According to PBEsol on HSE06 geometries, a defect pair of a substitutional Nb impurity at the Hf site and an O interstitial in monoclinic hafnia in P2₁/c, no. 14 (charge -2, spin 1/2, about C1 symmetry, nucleus: Hf with 7 O at 2.04 to 2.24 Å, 4.14 Å from the atom with the most spin) (remark: hardly checked against measurements for such a metal; the isotropic part lacks core polarization) has an isotropic ¹⁷⁷Hf hyperfine coupling a of 5.05 MHz and an axial ¹⁷⁷Hf hyperfine coupling b (A∥ = a + 2b) of 0.44 MHz.